First-principles data

formula; system; method; remark; +1/0 trap level above the valence band edge of amorphous ZrO₂ [eV]
O vacancy in the vicinity of the a-Al₂O₃/a-ZrO₂ interface; layer: amorphous Al₂O₃, distance from interface 1: 0.1 Å, bonded atoms: 1 Al + 2 Zr; TASK; "one site in one model; one charge is only metastable; the glass itself may hold the carrier; the defect moves or rebonds away from this site; a nearby site is lower; a lower state of another sort isn't counted; the same calculation in HSE06 missed its lab check"; 5.38